AgYOS (P4/nmm, no. 129) was studied in r²SCAN+D4, where its mass density equals 6.01 g/cm3 and its energy above the convex hull of competing phases equals 68 meV/atom.